Calculated properties

According to r2SCAN+rVV10, NiIn24Si11S36 (space group P1) has a ΔH_f of -0.56 eV/atom. At the DFT (r2SCAN) level, Heusler Cu2ZrAl shows a ΔH_f of -0.39 eV/atom.